| crystal | symmetry | system | method | remark | result |
|---|---|---|---|---|---|
| brownmillerite Ca₂Al₂O₅(2 1 1) surface | - | on: cation | DFT (r2SCAN) | with the NH3 split | energy change upon NH₃ adsorption on a metal or metalloid ion -2.77 eV |
| Y₂MnFeO₆(1 1 3̄) surface | P2₁/c | - | r2SCAN+U | - | energy change upon NH₃ adsorption on a metal or metalloid ion -1.17 eV |
| Sm₆NpO₁₂(0001) surface | R3̄ | - | DFT (r2SCAN) | - | energy change upon NH₃ adsorption on a metal or metalloid ion -0.74 eV |
| V₃O₇(1 0 0) surface | C2/c | - | r2SCAN+U | - | energy change upon NH₃ adsorption on a metal or metalloid ion -1.23 eV |
| HfZr₂SnO₈(0 0 1) surface | P2 | on: cation | DFT (r2SCAN) | - | energy change upon NH₃ adsorption on a metal or metalloid ion -1.51 eV |
| ilmenite-type ZnTiO₃(101̄1) surface | R3̄ | on: cation | r2SCAN+U | with the NH3 split | energy change upon NH₃ adsorption on a metal or metalloid ion -1.41 eV |
| TiVO₄(1 0 1) surface | C222₁ | on: cation, u: V 3.5 | r2SCAN+U with 3.5 eV on V | - | energy change upon NH₃ adsorption on a metal or metalloid ion -1.05 eV |
| Ni₃(AsO₄)₂(1 3 0) surface | Cmce | on: cation | DFT (r2SCAN) | with the NH3 split | energy change upon NH₃ adsorption on a metal or metalloid ion -2.29 eV |
| 9R-BaMnO3 | R-3m | (10-11) surface | r2SCAN+U | with the NH3 split | energy change upon NH₃ adsorption on a metal or metalloid ion -0.98 eV; H₂O adsorption energy minus NH₃ adsorption energy on a metal/metalloid cation -0.04 eV |